DFT results

| Formula | Symmetry | Theory | Interband ε_2 at 3 eV | Interband ε_2 at 5 eV |
|---|---|---|---|---|
| CaAgAl4 intermetallic | C2/m, #12 | DFT (r2SCAN) | 14 | 3.6 |